{"formula": "HfO2 on Si(001)", "case": "added B atom (bonded to 1 O at 1.33 Å and 2 Si at 2.04 to 2.05 Å; 1.1 Å into the Si from the interface) at a Si dangling bond (backed by two Si and one O) with B in place of the Si (charge 0; 1.1 Å into the Si from the interface) in a stack", "xc": "HSE06", "remark": "one small model of the interface", "IAO-derived net atomic charge q(B) in the ground state [e]": 0.03}